First-principles data

Cs1 Ga1 Se3 [P2_1/c] was studied in r²SCAN+rVV10, where its bulk modulus equals 15 GPa.
Within Boltzmann equation in r²SCAN+rVV10, AgGaSeS [Cc] is found to have a share of the lattice thermal conductivity that is tunnelling between modes at 300 K by the Boltzmann equation in r2SCAN of 19.57 %, a ratio of the best direction's lattice thermal conductivity to the worst's at 300 K by the Boltzmann equation in r2SCAN of 1.24, a lattice thermal conductivity in its worst direction at 300 K by the Boltzmann equation in r2SCAN of 0.56 W/(m K), a mean width of the phonons, as a share of their frequency, at 300 K by the Boltzmann equation in r2SCAN of 4.52 % and a mean lattice thermal conductivity at 300 K by the Boltzmann equation in r2SCAN of 0.62 W/(m K).